Simulation summary

Task: estimate the rev-vdW-DF2 result for S on N's site in free-standing monolayer h-BN (remark: depends on the cell's size; a lower bound, as the guest's own compounds aren't counted; not checked against measurements).
Answer: B-rich formation energy for charge state q = 0, with sulfur supplied from α-S 2.23 eV and N-rich formation energy for charge state q = 0, with sulfur supplied from α-S 4.78 eV

Q: What does harmonic transition-state theory on RPBE//rev-vdW-DF2 give for *CCHCCHCH(C)O + *O → *CCHCCCH(C)O + *OH on Ru(10-15)?
A: The log10 of the site-normalized forward rate constant in s⁻¹ at unit coverages, 200 °C is -4.5, the log10 of the site-normalized forward rate constant in s⁻¹ at unit coverages, 300 °C is -1.3, the log10 of the site-normalized forward rate constant in s⁻¹ at unit coverages, 400 °C is 1.0 and the log10 of the reverse rate coefficient in s⁻¹ per surface site at 300 °C, for unit coverages of the reacting species is 2.8.